First-principles data

MgZnSi2N4 (space group I-4)
functional: PBEsol+D3(BJ)
remark: doubtful: it includes the strain energy of another functional's geometry
energy of mixing from ZnSiN2 and MgSiN2 in the I-42d structure: -2.176 meV/atom